{"formula": "La₃Pd₇Ge₄", "sg": "C2/m", "xc": "r²SCAN with the coupling to phonons", "electronic heat capacity coefficient γel (r2SCAN functional) [mJ/(mol K²)]": 23.52}
{"formula": "Hf₅NbC₆", "sg": "C2/m", "xc": "r²SCAN with the coupling to phonons", "electronic heat capacity coefficient γel (r2SCAN functional) [mJ/(mol K²)]": 6.16}
{"formula": "Zr2TiN2", "sg": "C2/m", "xc": "r²SCAN with the coupling to phonons", "electronic heat capacity coefficient γel (r2SCAN functional) [mJ/(mol K²)]": 5.41}
{"formula": "Ti₂NbMo", "sg": "Imm2", "xc": "r²SCAN with the coupling to phonons", "electronic heat capacity coefficient γel (r2SCAN functional) [mJ/(mol K²)]": 26.66}
{"formula": "MoBeB", "sg": "P6₃/mmc", "xc": "r²SCAN with the coupling to phonons", "electronic heat capacity coefficient γel (r2SCAN functional) [mJ/(mol K²)]": 2.85}
{"formula": "TiHS", "sg": "P-6m2", "xc": "r²SCAN with the coupling to phonons", "electronic heat capacity coefficient γel (r2SCAN functional) [mJ/(mol K²)]": 8.16}
{"formula": "Pd₂In₃", "sg": "P3̄m1", "xc": "r²SCAN with the coupling to phonons", "electronic heat capacity coefficient γel (r2SCAN functional) [mJ/(mol K²)]": 3.92}
{"formula": "Pd₈Pb", "sg": "I4/mmm", "xc": "r²SCAN with the coupling to phonons", "electronic heat capacity coefficient γel (r2SCAN functional) [mJ/(mol K²)]": 32.74}